{"formula": "Pb2HfTiO6", "sg": "I4/m", "xc": "MACE-MPA-0 (machine-learned potential)", "E_form [eV/atom]": -2.6}
{"formula": "Na2Li2B2O5", "sg": "P1", "xc": "MACE-MPA-0 (machine-learned potential)", "E_form [eV/atom]": -2.3}
{"formula": "LuTlAsCl", "sg": "R3m", "xc": "SevenNet-0+D3(BJ) (machine-learned potential)", "E_form [eV/atom]": -1.3}
{"formula": "Si5CGe4", "sg": "R3m", "xc": "LDA", "remark": "doubtful: it includes the strain energy of another functional's geometry", "E_form [eV/atom]": 0.2}
{"formula": "LaYTa2O8", "sg": "P2", "xc": "PBEsol", "E_form [eV/atom]": -3.3}
{"formula": "Bi3Sb5S6Se6", "case": "atomically thin sheet", "xc": "r2SCAN+rVV10", "remark": "doubtful: it includes the strain energy of another functional's geometry", "E_form [eV/atom]": -0.3}
{"formula": "titanium orthosilicate (TiSiO4)", "sg": "Pmc2_1", "xc": "PBEsol", "E_form [eV/atom]": -3.0}
{"formula": "BAlIn2Sb2As2", "sg": "Amm2", "xc": "r2SCAN", "E_form [eV/atom]": 0.0}
{"formula": "defect chalcopyrite cadmium indium selenide", "sg": "I-4", "xc": "SevenNet-l3i5 (machine-learned potential)", "E_form [eV/atom]": -0.6}
{"formula": "Zn2SSe", "sg": "R3m", "xc": "PET-MAD-S 1.6 (machine-learned potential)", "E_form [eV/atom]": -0.9}
{"formula": "Mg3Pt2Al", "sg": "Fd-3m", "xc": "PBE", "remark": "doubtful: it includes the strain energy of another functional's geometry", "E_form [eV/atom]": -0.8}
{"formula": "TaNbCN", "sg": "P3m1", "xc": "PBEsol", "E_form [eV/atom]": -0.8}
{"formula": "chalcopyrite cadmium germanium diarsenide", "experimental value": "formation enthalpy -64.8 kJ/mol", "xc": "SevenNet-l3i5 (machine-learned potential)", "E_form [eV/atom]": -0.1}
{"formula": "Sc2OSSe", "sg": "P6_3mc", "xc": "SevenNet-0 (machine-learned potential)", "E_form [eV/atom]": -2.3}
{"formula": "CdZnO2", "sg": "P3m1", "xc": "r2SCAN", "remark": "doubtful: it includes the strain energy of another functional's geometry", "E_form [eV/atom]": -1.4}
{"formula": "TiVP2S6", "sg": "C2", "case": "atomically thin sheet, 1-layer", "xc": "PBE+D3(BJ)", "remark": "doubtful", "E_form [eV/atom]": -0.7}
{"formula": "Ta3S4", "sg": "C2/m", "xc": "LDA", "remark": "doubtful: it includes the strain energy of another functional's geometry", "E_form [eV/atom]": -1.2}
{"formula": "RhIrO4", "sg": "Cmmm", "xc": "revPBE", "remark": "doubtful: it includes the strain energy of another functional's geometry", "E_form [eV/atom]": -0.7}
{"formula": "Nb6BiSb", "sg": "Pm-3", "xc": "SevenNet-0 (machine-learned potential)", "E_form [eV/atom]": -0.1}
{"formula": "SiAs2O7", "sg": "P21/c", "xc": "MACE-MPA-0 (machine-learned potential)", "E_form [eV/atom]": -1.6}
{"formula": "Hf3Ti3N4O6", "sg": "Amm2", "xc": "r2SCAN+D3(BJ)", "remark": "doubtful: it includes the strain energy of another functional's geometry", "E_form [eV/atom]": -2.8}
{"formula": "GaSn", "sg": "P6_3/mmc", "xc": "PBE", "E_form [eV/atom]": 0.1}
{"formula": "Tl3InS4", "sg": "I422", "xc": "optB86b-vdW", "E_form [eV/atom]": -0.3}
{"formula": "B6PN5", "sg": "P31m", "xc": "PBE", "E_form [eV/atom]": -1.0}
{"formula": "MgMn6Sn3Ge3", "sg": "P-6m2", "xc": "PET-OMat-S (machine-learned potential)", "E_form [eV/atom]": -0.1}
{"formula": "Co3Tc", "sg": "Pm-3m", "xc": "MACE-MPA-0 (machine-learned potential)", "E_form [eV/atom]": 0.1}
{"formula": "Sc2PBr2Cl", "sg": "Pmmm", "xc": "r2SCAN", "remark": "doubtful: it includes the strain energy of another functional's geometry", "E_form [eV/atom]": -1.6}
{"formula": "Cs2MnH3F3", "sg": "Fmm2", "xc": "PBEsol", "E_form [eV/atom]": -1.5}
{"formula": "Al2TaNbO8", "sg": "Cm", "xc": "r2SCAN+rVV10", "remark": "doubtful: it includes the strain energy of another functional's geometry", "E_form [eV/atom]": -2.9}
{"formula": "fluorite-type Al2Cu", "experimental value": "Al2Cu (I4/mcm): formation enthalpy -9.75 kcal/mol (298 K)", "xc": "PBE", "E_form [eV/atom]": -0.2}
{"formula": "Mg2Cd2SeS3", "sg": "Cm", "xc": "PET-OMAD-S (machine-learned potential)", "E_form [eV/atom]": -1.0}
{"formula": "Ge5Si3C2", "sg": "Cm", "xc": "SCAN", "remark": "doubtful: it includes the strain energy of another functional's geometry", "E_form [eV/atom]": 0.4}